At the r²SCAN+rVV10 level, BNi6Zn2 in Fm-3m, No. 225 (remark: the magnetic order is undecided) shows a maximum magnetic moment on an individual atom of 0.10 μ_B, a μ0M of 0.06 T, an absolute spin polarisation at the Fermi level of 62 % and an energetic preference for ferromagnetism over the lowest-lying alternative ordering of 1 meV per magnetic atom.

According to r²SCAN, a (001)-oriented BaO3Te surface in P2_1/m, No. 11 (atoms: as cut, against: SiC) has an ionization potential (semilocal DFT) of 5.66 eV and an EA (semi-local DFT) of 2.49 eV.

According to r²SCAN, Ir5Pt in P4/mmm, No. 123 has a net spin moment of 0.00 Bohr magnetons per atom.

At the vdW-DF3-opt2 level, HoOF in R-3m (remark: 4f moments left out) shows a net spin moment of 0.00 Bohr magnetons per atom.

According to r²SCAN, Ge4Rh7Y3 in C2/m, No. 12 has a net spin moment of 0.00 Bohr magnetons per atom.

According to r²SCAN, an isolated Ta solute atom in N9ScTi9 in P-1, No. 2 has a tantalum heat of solution of 0.39 eV, a dissolution energy of tantalum at saturation of 0.68 eV and a Ta solute misfit volume ΔV of 1.9 Å3.

According to r²SCAN, Ga6Hf3V2 in Pmmn, No. 59 has a maximum magnetic moment on an individual atom of 1.54 μ_B, a μ0M of 0.00 T, an absolute spin polarisation at the Fermi level of 0.00 % and an energetic preference for ferromagnetism over the lowest-lying alternative ordering of -95 meV per magnetic atom.

At the r²SCAN level, BaEuF5 in C2/c shows a compression modulus of 73 GPa.

According to r²SCAN, Ge3Hf2Ti3 in P6_3/mcm, No. 193 has a compression modulus of 131 GPa.

At the r²SCAN+rVV10 level, K2O2Sn in P-1, No. 2 shows a formation energy of the most stable exchange antisite pair of 1.36 eV.

At the r²SCAN level, a neutral Fe-site vacancy in FeIr5 in Cmmm, No. 65 (under iron-rich conditions) shows a defect formation energy of 2.60 eV.

According to r²SCAN, a (101)-oriented CsCu4Se3 surface in P4/mmm, No. 123 has a vacuum work function of 3.71 eV.

According to r²SCAN+rVV10, GaS2Sc4 in Cmcm, No. 63 has a net spin moment of 0.00 Bohr magnetons per atom.

At the HSE06 level, Pb5Zr4TiO15 in Cm shows a theoretical energy band gap of 4.03 eV.

According to r²SCAN+U+rVV10, NiO6V2 in P-1, No. 2 (remark: the magnetic order is undecided) has a net spin moment of 0.22 Bohr magnetons per atom.

According to r²SCAN+rVV10, a (001)-oriented AgCs2NbTe4 surface in Fddd, No. 70 has a VBM depth below vacuum of 4.44 eV.